First-principles data

MgAl2O4 spinel [Fd-3m], interstitial Si
functional: r2SCAN meta-GGA
distance from the Si atom to its nearest neighbour, O (charge +2): 1.68 Å
distance from the Si atom to its nearest neighbour, O (charge 0): 1.66 Å
distance from the Si atom to its nearest neighbour, O (charge -1): 1.69 Å
distance from the Si atom to its nearest neighbour, O (charge -2): 1.75 Å